W8Cr (I4/mmm, no. 139), isolated Rh solute atom
functional: DFT (r2SCAN)
heat of solution of Rh: 0.55 eV
heat of solution of Rh at saturation: 0.95 eV
change of volume by one atom of Rh: 2.5 Å³

ScZr6N8 (Fm-3m, no. 225), isolated Rh solute atom
functional: DFT (r2SCAN)
heat of solution of Rh: 0.93 eV
heat of solution of Rh at saturation: 1.33 eV
change of volume by one atom of Rh: -3.2 Å³

C54 titanium disilicide (Fddd, no. 70), isolated Rh solute atom
functional: DFT (r2SCAN)
heat of solution of Rh: -1.01 eV
heat of solution of Rh at saturation: 0.71 eV
change of volume by one atom of Rh: -4.0 Å³
binding energy of Rh with a vacancy: 0.66 eV

Nb5Si3 (P63/mcm), dilute Rh solute
functional: DFT (r2SCAN)
heat of solution of Rh: -0.22 eV
heat of solution of Rh at saturation: 0.95 eV
change of volume by one atom of Rh: 1.6 Å³